## VCo3Si4 in R3
PBEsol results
mean atomic volume: 11 Å³/atom